Simulation summary

the gas-phase DI channel e⁻ + SnFBr₃ → 2e⁻ + SnBr₃⁺ + F was studied in B2GP-PLYP-D3(BJ)//ωB97X-D3(BJ) (remark: not checked against measurements), where its thermochemical threshold energy at 0 K equals 12.69 eV.

Within RPBE//r²SCAN+rVV10, the etch step (*Si)(*SiH)SiF2 + HF(g) → (*Si)SiF3 + *SiH2 (HF breaking the Si-Si chain bond; once the site has reacted with 1 HF) on Si(110), with one H on each top Si atom (1.25 nm² cell) (remark: not checked against measurements) is found to have an adsorption energy before reaction (negative if bound) of -0.10 eV, a reaction energy (from the separated reactants to the product) of -0.12 eV and a reaction energy (from the separated reactants to the product, at the best site found) of -0.17 eV.